{"formula": "Sr₂PdAl₂", "sg": "C2/c", "xc": "r2SCAN", "London penetration depth without defects in r2SCAN, with any correction for spin-orbit coupling [nm]": 89, "coherence length without defects in r2SCAN, with any correction for spin-orbit coupling [nm]": 1256, "product of λ and the phonons' mean square energy in r2SCAN, with any correction for spin-orbit coupling [meV²]": 115, "logarithmic mean energy of the phonons that couple in r2SCAN, with any correction for spin-orbit coupling [meV]": 12.1}
{"formula": "Ti6ON2", "sg": "P-31m", "xc": "r2SCAN", "London penetration depth without defects in r2SCAN, with any correction for spin-orbit coupling [nm]": 77, "coherence length without defects in r2SCAN, with any correction for spin-orbit coupling [nm]": 295, "product of λ and the phonons' mean square energy in r2SCAN, with any correction for spin-orbit coupling [meV²]": 579, "logarithmic mean energy of the phonons that couple in r2SCAN, with any correction for spin-orbit coupling [meV]": 30.0}
{"formula": "InZr₄N₃", "sg": "P6₃/mmc", "xc": "r2SCAN", "London penetration depth without defects in r2SCAN, with any correction for spin-orbit coupling [nm]": 93, "coherence length without defects in r2SCAN, with any correction for spin-orbit coupling [nm]": 1990, "product of λ and the phonons' mean square energy in r2SCAN, with any correction for spin-orbit coupling [meV²]": 512, "logarithmic mean energy of the phonons that couple in r2SCAN, with any correction for spin-orbit coupling [meV]": 27.6}
{"formula": "ZnTi₆N₄", "sg": "Cmcm", "xc": "r2SCAN", "London penetration depth without defects in r2SCAN, with any correction for spin-orbit coupling [nm]": 87, "coherence length without defects in r2SCAN, with any correction for spin-orbit coupling [nm]": 399, "product of λ and the phonons' mean square energy in r2SCAN, with any correction for spin-orbit coupling [meV²]": 634, "logarithmic mean energy of the phonons that couple [meV]": 31.2}
{"formula": "Sr₂Pd₄As₃", "sg": "I4̄m2", "xc": "r2SCAN", "London penetration depth without defects in r2SCAN, with any correction for spin-orbit coupling [nm]": 68, "coherence length without defects in r2SCAN, with any correction for spin-orbit coupling [nm]": 1959, "product of λ and the phonons' mean square energy in r2SCAN, with any correction for spin-orbit coupling [meV²]": 79, "logarithmic mean energy of the phonons that couple in r2SCAN, with any correction for spin-orbit coupling [meV]": 10.9, "depairing current density without defects [MA/cm²]": 1.11}
{"formula": "V4SiC2", "sg": "Cmcm", "xc": "r2SCAN", "London penetration depth without defects in r2SCAN, with any correction for spin-orbit coupling [nm]": 89, "coherence length without defects [nm]": 812, "product of λ and the phonons' mean square energy in r2SCAN, with any correction for spin-orbit coupling [meV²]": 570, "logarithmic mean energy of the phonons that couple in r2SCAN, with any correction for spin-orbit coupling [meV]": 30.0}
{"formula": "Ti3SiC2", "sg": "P63/mmc", "xc": "r2SCAN", "London penetration depth without defects in r2SCAN, with any correction for spin-orbit coupling [nm]": 54, "coherence length without defects in r2SCAN, with any correction for spin-orbit coupling [nm]": 1204, "product of λ and the phonons' mean square energy in r2SCAN, with any correction for spin-orbit coupling [meV²]": 626, "logarithmic mean energy of the phonons that couple [meV]": 29.5}
{"formula": "ZrNb₅C₄", "sg": "C2/m", "xc": "r2SCAN", "London penetration depth without defects in r2SCAN, with any correction for spin-orbit coupling [nm]": 79, "coherence length without defects in r2SCAN, with any correction for spin-orbit coupling [nm]": 421, "product of λ and the phonons' mean square energy in r2SCAN, with any correction for spin-orbit coupling [meV²]": 591, "logarithmic mean energy of the phonons that couple [meV]": 21.9}